perovskite KTaO3 with 1 Nb for Ta in 8 formula units, stress-free by LDA (remark: not checked against measurements) -> energy relative to 0.875 perovskite KTaO3 + 0.125 perovskite KNbO3 1.6 meV per formula unit